Calculated properties

Q: What does PBE give for $\mathrm{V_{O}}^{0}$ (site 2 of 4) in tetragonal ordered Ba$_{0.5}$Sr$_{0.5}$TiO$_3$ (space group No. 99) (30 atoms per supercell) (remark: doubtful: the moment doesn't fit the electron count, so bands are partly filled on this k-mesh)?
A: The net spin moment of the cell is 1.136 μB and the largest spin moment on one atom is 0.137 μB.

Q: What does r2SCAN give for $\mathrm{Al_{C}}$ in diamond (C) (1 out of 54)?
A: The substitution energy is 7.7 eV.